When an O atom (bonded to 2 In and 1 Ga at 1.83 to 2.35 Å) in amorphous oxide with a metal composition of In:Ga:Zn = 3:1:1 (defect-free quenched configuration #7) is calculated with r²SCAN with semicore states (remark: such values missed their lab check; a learned potential made the glass), the quadrupole coupling C_Q of ¹⁷O is 5.72 MHz.
We ran HSE06 on r²SCAN geometries on an O atom (bonded to 1 In and 3 Zn; 3.46 Å from the defect) at interstitial H (charge +1; as a hydroxyl; nearest metals Zn at 2.4 Å, Zn at 2.5 Å, In at 2.7 Å, In at 2.7 Å and Zn at 3.0 Å) in amorphous In-Zn mixed oxide with a molar In-to-Zn ratio of 1:2 (remark: such values missed their lab check; a learned potential made the glass) and found that its quadrupole coupling C_Q of ¹⁷O is -1.89 MHz.
When an O atom (bonded to 1 In and 2 Ga; to 2 In and 1 Ga without the defect; 3.59 Å from the defect) at interstitial H (charge -1; as a hydroxyl; nearest metals Ga at 2.5 Å, Ga at 2.6 Å, Ga at 2.8 Å, Ga at 3.0 Å and Ga at 3.2 Å) in amorphous In-Ga mixed oxide with a molar In-to-Ga ratio of 1:5 is calculated with HSE06 on r²SCAN geometries (remark: such values missed their lab check; a learned potential made the glass; metals trap two of the electrons, and in HSE06 such forms are almost never as stable as charge +1; includes a lasting rearrangement of the glass), the quadrupole coupling C_Q of ¹⁷O is 6.01 MHz.
We ran HSE06 on r²SCAN geometries on an O atom (bonded to 3 Ga; 1.70 Å from the defect) at interstitial H (charge +1; as a hydroxyl; nearest metals Ga at 2.3 Å, Ga at 2.7 Å, In at 2.7 Å, Ga at 2.8 Å and Ga at 2.9 Å) in amorphous In-Ga mixed oxide with a molar In-to-Ga ratio of 1:2 (remark: such values missed their lab check; a learned potential made the glass; includes a lasting rearrangement of the glass; the sign means little, as η is near 1) and found that its quadrupole coupling C_Q of ¹⁷O is 4.16 MHz.
When an O atom (bonded to 2 In and 2 Ga; 3.00 Å from the defect) at interstitial H (charge -1; as H on metal; nearest metals In at 1.7 Å, In at 3.0 Å, Ga at 3.1 Å, Ga at 3.3 Å and Ga at 3.6 Å) in amorphous oxide with a metal composition of In:Ga:Zn = 2:3:1 is calculated with r2SCAN (remark: such values missed their lab check; a learned potential made the glass; usually not the lowest form at this charge), the quadrupole coupling C_Q of ¹⁷O is -3.19 MHz and the field-gradient asymmetry η is 0.64.
When an O atom (bonded to 1 Ga and 3 Zn at 1.86 to 2.11 Å) in amorphous Ga-Zn mixed oxide with a molar Ga-to-Zn ratio of 1:2 (defect-free quenched configuration #3) is calculated with r²SCAN with semicore states (remark: such values missed their lab check; a learned potential made the glass; the sign means little, as η is near 1), the quadrupole coupling C_Q of ¹⁷O is -3.40 MHz.
When an O atom (bonded to 2 In and 2 Ga; 3.09 Å from the defect) at an O vacancy (charge +2; the missing O was bonded to 1 In, 1 Ga and 1 Zn; nearest metals Ga at 2.1 Å, Zn at 2.1 Å, In at 2.2 Å, Ga at 3.1 Å and Ga at 3.3 Å) in amorphous oxide with a metal composition of In:Ga:Zn = 3:2:1 is calculated with HSE06 on r²SCAN geometries (remark: such values missed their lab check; a learned potential made the glass), the quadrupole coupling C_Q of ¹⁷O is 2.49 MHz.
When an O atom (bonded to 3 In at 2.09 to 2.11 Å) in amorphous In-Zn mixed oxide with a molar In-to-Zn ratio of 5:1 (defect-free quenched configuration #6) is calculated with r²SCAN with semicore states (remark: such values missed their lab check; a learned potential made the glass), the quadrupole coupling C_Q of ¹⁷O is 3.77 MHz.
When an O atom (bonded to 1 Ga and 3 Zn; 2.68 Å from the defect) at an O vacancy holding one H (charge +1; as H on metal; the missing O was bonded to 2 Ga and 1 Zn; nearest metals Ga at 1.6 Å, Ga at 2.0 Å, Zn at 2.5 Å, Zn at 3.1 Å and Zn at 3.3 Å) in amorphous Ga-Zn oxide (Ga:Zn = 1:1) is calculated with r2SCAN (remark: such values missed their lab check; a learned potential made the glass; the sign means little, as η is near 1), the quadrupole coupling C_Q of ¹⁷O is 2.51 MHz and the field-gradient asymmetry η is 0.97.
When an O atom (neighbours Ga at 1.80 Å (which has 4 O), In at 2.07 Å (6 O), In at 2.20 Å (4 O); 2.87 Å from the defect) at an O vacancy with one H 2.6 Å away (charge -1; as H on metal; the missing O was bonded to 2 In and 1 Ga; the metals nearest to the vacant site are Ga at 1.6 Å, In at 1.9 Å, In at 2.0 Å, Ga at 3.6 Å and In at 3.7 Å) in amorphous In-Ga oxide (In:Ga = 1:1) is calculated with r2SCAN (remark: such values missed their lab check; a learned potential made the glass; metals trap two of the electrons, and in HSE06 such forms are almost never as stable as charge +1), the quadrupole coupling C_Q of ¹⁷O is 5.22 MHz and the field-gradient asymmetry η is 0.70.
When an O atom (bonded to 4 In at 2.13 to 2.32 Å) in amorphous In2O3 (a-In2O3) (defect-free quenched configuration #5) is calculated with LAK on r²SCAN geometries (remark: such values missed their lab check; a learned potential made the glass), the quadrupole coupling C_Q of ¹⁷O is -2.39 MHz.
When an O atom (bonded to 3 In and 1 Zn; 3.20 Å from the defect) at an O vacancy (charge 0; the missing O was bonded to 3 In and 1 Zn; nearest metals In at 1.7 Å, In at 2.2 Å, Zn at 2.3 Å, In at 2.7 Å and Zn at 3.4 Å) in amorphous In-Zn oxide (In:Zn = 2:1) is calculated with HSE06 on r²SCAN geometries (remark: such values missed their lab check; a learned potential made the glass; it may ionize in a larger cell), the quadrupole coupling C_Q of ¹⁷O is -2.56 MHz.
When an O atom (bonded to 2 In and 1 Ga; to 2 In and 2 Ga without the defect; 3.78 Å from the defect) at interstitial H (charge -1; as H on metal; nearest metals In at 1.8 Å, In at 3.0 Å, Ga at 3.1 Å, Ga at 3.2 Å and Ga at 3.2 Å) in amorphous In-Ga-Zn oxide (In:Ga:Zn = 1:4:1) is calculated with LAK on r²SCAN geometries (remark: such values missed their lab check; a learned potential made the glass; usually not the lowest form at this charge; includes a lasting rearrangement of the glass; the sign means little, as η is near 1), the quadrupole coupling C_Q of ¹⁷O is -2.78 MHz.
We ran r2SCAN on an O atom (bonded to 2 Ga and 1 Zn; 2.80 Å from the defect) at an O vacancy holding one H (charge +1; as H on metal; the missing O was bonded to 2 Ga and 2 Zn; nearest metals Ga at 1.8 Å, Ga at 1.9 Å, Zn at 2.5 Å, Zn at 2.7 Å and Zn at 3.3 Å) in amorphous In-Ga-Zn oxide (In:Ga:Zn = 1:1:4) (remark: such values missed their lab check; a learned potential made the glass; includes a lasting rearrangement of the glass) and found that its quadrupole coupling C_Q of ¹⁷O is 5.80 MHz and its field-gradient asymmetry η is 0.07.
When an O atom (bonded to 1 In, 1 Ga and 1 Zn; 3.10 Å from the defect) at an O vacancy (charge +2; the missing O was bonded to 1 In, 1 Ga and 1 Zn; nearest metals In at 2.1 Å, Zn at 2.3 Å, Ga at 2.6 Å, Ga at 3.7 Å and Ga at 3.9 Å) in amorphous oxide with a metal composition of In:Ga:Zn = 1:2:1 is calculated with HSE06 on r²SCAN geometries (remark: such values missed their lab check; a learned potential made the glass), the quadrupole coupling C_Q of ¹⁷O is 5.32 MHz.
When an O atom (bonded to 1 In, 1 Ga and 1 Zn at 1.85 to 2.11 Å) in amorphous oxide with a metal composition of In:Ga:Zn = 1:3:6 (defect-free quenched configuration #8) is calculated with LAK on r²SCAN geometries (remark: such values missed their lab check; a learned potential made the glass), the quadrupole coupling C_Q of ¹⁷O is 3.02 MHz.
When an O atom (bonded to 2 Ga and 1 Zn; 3.67 Å from the defect) at an O vacancy (charge +2; the missing O was bonded to 2 Ga and 1 Zn; nearest metals Zn at 2.2 Å, Ga at 2.9 Å, Ga at 3.4 Å, Ga at 3.4 Å and Zn at 3.4 Å) in amorphous Ga-Zn mixed oxide with a molar Ga-to-Zn ratio of 2:1 is calculated with HSE06 on r²SCAN geometries (remark: such values missed their lab check; a learned potential made the glass; includes a lasting rearrangement of the glass), the quadrupole coupling C_Q of ¹⁷O is 5.44 MHz.
We ran r2SCAN on an O atom (bonded to 4 Zn; 2.96 Å from the defect) at interstitial H (charge -1; as H on metal; nearest metals Zn at 1.6 Å, Zn at 1.8 Å, Zn at 2.2 Å, Zn at 3.3 Å and Zn at 3.3 Å) in amorphous In-Zn mixed oxide with a molar In-to-Zn ratio of 1:5 (remark: such values missed their lab check; a learned potential made the glass; usually not the lowest form at this charge; includes a lasting rearrangement of the glass) and found that its quadrupole coupling C_Q of ¹⁷O is -3.72 MHz and its field-gradient asymmetry η is 0.76.
When an O atom (bonded to 4 In; 2.48 Å from the defect) at an O vacancy (charge +2; the missing O was bonded to 4 In; nearest metals In at 2.2 Å, In at 2.4 Å, In at 2.7 Å, In at 2.7 Å and In at 3.3 Å) in amorphous In-Ga mixed oxide with a molar In-to-Ga ratio of 3:1 is calculated with r2SCAN (remark: such values missed their lab check; a learned potential made the glass; includes a lasting rearrangement of the glass), the quadrupole coupling C_Q of ¹⁷O is 1.57 MHz and the field-gradient asymmetry η is 0.65.
When an O atom (bonded to 2 In and 1 Zn; to 2 In and 2 Zn without the defect; 2.23 Å from the defect) at an O vacancy holding two H (charge +2; as one H on metal and a hydroxyl; the missing O was bonded to 1 In and 2 Zn; nearest metals Zn at 1.9 Å, Zn at 2.0 Å, In at 2.2 Å, Zn at 2.7 Å and Zn at 3.1 Å) in amorphous oxide with a metal composition of In:Ga:Zn = 5:1:6 is calculated with HSE06 on r²SCAN geometries (remark: such values missed their lab check; a learned potential made the glass; the sign means little, as η is near 1), the quadrupole coupling C_Q of ¹⁷O is 4.43 MHz.
When an O atom (bonded to 1 Ga and 2 Zn at 1.78 to 1.97 Å) in amorphous oxide with a metal composition of In:Ga:Zn = 2:1:3 (defect-free quenched configuration #7) is calculated with r²SCAN with semicore states (remark: such values missed their lab check; a learned potential made the glass), the quadrupole coupling C_Q of ¹⁷O is 5.20 MHz.
We ran LAK on r²SCAN geometries on an O atom (bonded to 2 In and 1 Ga; 2.53 Å from the defect) at an O vacancy with one H 2.7 Å away (charge -1; as H on metal; the missing O was bonded to 1 In, 1 Ga and 1 Zn; the metals nearest to the vacant site are Zn at 1.8 Å, In at 1.8 Å, In at 2.8 Å, In at 2.9 Å and Ga at 3.1 Å) in amorphous In-Ga-Zn oxide (In:Ga:Zn = 4:2:3) (remark: such values missed their lab check; a learned potential made the glass; metals trap two of the electrons, and in HSE06 such forms are almost never as stable as charge +1) and found that its quadrupole coupling C_Q of ¹⁷O is 4.46 MHz.
When an O atom (bonded to 1 In, 1 Ga and 1 Zn; 2.56 Å from the defect) at an O vacancy holding one H (charge -1; as H on metal; the missing O was bonded to 2 Ga and 1 Zn; nearest metals Ga at 1.4 Å, Zn at 1.9 Å, Ga at 2.3 Å, Ga at 3.0 Å and Zn at 3.4 Å) in amorphous InGaZnO4 (a-InGaZnO4) is calculated with LAK on r²SCAN geometries (remark: such values missed their lab check; a learned potential made the glass; it may ionize in a larger cell; metals trap two of the electrons, and in HSE06 such forms are almost never as stable as charge +1), the quadrupole coupling C_Q of ¹⁷O is 4.76 MHz.
We ran LAK on r²SCAN geometries on an O atom (bonded to 2 Ga and 1 Zn; 2.45 Å from the defect) at an O vacancy holding one H (charge +1; as H on metal; the missing O was bonded to 2 Ga and 1 Zn; nearest metals Ga at 1.7 Å, Zn at 2.0 Å, Ga at 2.5 Å, Ga at 2.8 Å and Ga at 3.2 Å) in amorphous Ga-Zn oxide (Ga:Zn = 5:1) (remark: such values missed their lab check; a learned potential made the glass) and found that its quadrupole coupling C_Q of ¹⁷O is 6.20 MHz.
We ran r2SCAN on an O atom (bonded to 3 In and 1 Ga; to 2 In and 1 Ga without the defect; 3.03 Å from the defect) at interstitial H (charge +1; as a hydroxyl; nearest metals Ga at 2.4 Å, In at 2.6 Å, In at 2.8 Å, In at 2.9 Å and Zn at 3.2 Å) in amorphous oxide with a metal composition of In:Ga:Zn = 10:1:1 (remark: such values missed their lab check; a learned potential made the glass; includes a lasting rearrangement of the glass) and found that its quadrupole coupling C_Q of ¹⁷O is 2.02 MHz and its field-gradient asymmetry η is 0.69.
We ran r2SCAN on an O atom (bonded to 1 In and 3 Zn; to 1 In and 2 Zn without the defect; 2.19 Å from the defect) at an O vacancy (charge +2; the missing O was bonded to 2 In and 2 Zn; nearest metals In at 2.1 Å, Zn at 2.4 Å, In at 2.6 Å, Zn at 2.8 Å and Zn at 2.8 Å) in amorphous oxide with a metal composition of In:Ga:Zn = 5:1:3 (remark: such values missed their lab check; a learned potential made the glass; includes a lasting rearrangement of the glass) and found that its quadrupole coupling C_Q of ¹⁷O is -0.84 MHz and its field-gradient asymmetry η is 0.19.